Calculations on ClFIn2S8Sb4 (space group Cm) with r²SCAN+D3(BJ) yield an avg. distance from F to its 2 NNs of 2.271 angstrom and an avg. distance from Cl to its 2 NNs of 2.687 angstrom.